{"formula": "NiW₂O₆", "sg": "Pnnm", "xc": "r²SCAN+U", "average volume per atom [A^3/atom]": 11.1}
{"formula": "Zn2N", "sg": "P-3m1", "xc": "r2SCAN", "average volume per atom [A^3/atom]": 12.6}
{"formula": "Co₆PdPt", "sg": "P6̄m2", "xc": "r2SCAN", "average volume per atom [A^3/atom]": 11.9}
{"formula": "ZrRu₂O₆", "sg": "P3̄1m", "xc": "r2SCAN", "average volume per atom [A^3/atom]": 11.4}
{"formula": "CoNbF₆", "sg": "P1̄", "xc": "r²SCAN+U", "average volume per atom [A^3/atom]": 12.9}
{"formula": "NiTi₆N₇", "sg": "I4/mmm", "xc": "r2SCAN", "average volume per atom [A^3/atom]": 9.4}
{"formula": "SnSiSe3", "sg": "P21/m", "xc": "rev-vdW-DF2", "average volume per atom [A^3/atom]": 26.6}
{"formula": "Pd₂S", "sg": "P4₁2₁2", "xc": "r²SCAN+rVV10", "average volume per atom [A^3/atom]": 15.8}
{"formula": "Zn₂AlO₂(AsO₄)", "sg": "P2₁/m", "xc": "r²SCAN+rVV10", "average volume per atom [A^3/atom]": 10.3}
{"formula": "Pt2ZnAl", "sg": "I4/mmm", "xc": "r2SCAN", "average volume per atom [A^3/atom]": 14.2}
{"formula": "Li11MgFe12Se12S12", "sg": "P1", "xc": "r²SCAN+rVV10", "average volume per atom [A^3/atom]": 21.3}
{"formula": "TaO₂(NO₃)", "sg": "C2/c", "xc": "r²SCAN+rVV10", "average volume per atom [A^3/atom]": 12.1}
{"formula": "NdTiTe3", "sg": "Cmcm", "xc": "HSE06+D3", "average volume per atom [A^3/atom]": 27.2}
{"formula": "CsMgFeH₇", "sg": "C2", "xc": "r2SCAN", "average volume per atom [A^3/atom]": 12.0}
{"formula": "Nb₃C", "sg": "P3̄1m", "xc": "r2SCAN", "average volume per atom [A^3/atom]": 15.5}
{"formula": "ScNiZn3Bi4", "sg": "P63/mmc", "xc": "r²SCAN+rVV10", "average volume per atom [A^3/atom]": 22.2}
{"formula": "IrMo₃Te₅", "sg": "P1̄", "case": "spin-unpolarized", "xc": "r²SCAN+rVV10", "average volume per atom [A^3/atom]": 27.3}
{"formula": "Ba4TiIr2O12", "sg": "P63mc", "xc": "r2SCAN", "average volume per atom [A^3/atom]": 13.9}
{"formula": "ZnAlPO", "sg": "P1", "xc": "r²SCAN+rVV10", "average volume per atom [A^3/atom]": 15.2}
{"formula": "CuFeNbO₆", "sg": "P1̄", "xc": "r²SCAN+U", "average volume per atom [A^3/atom]": 13.5}
{"formula": "SrLa", "sg": "Pm-3m", "xc": "r2SCAN", "average volume per atom [A^3/atom]": 45.4}
{"formula": "Mo₂O₅", "sg": "C2/c", "xc": "r²SCAN+rVV10", "average volume per atom [A^3/atom]": 11.4}
{"formula": "CuBi", "sg": "P-3", "xc": "optB86b-vdW", "average volume per atom [A^3/atom]": 23.4}
{"formula": "MnFe2CoPt4", "sg": "P4/mmm", "xc": "r2SCAN", "average volume per atom [A^3/atom]": 14.0}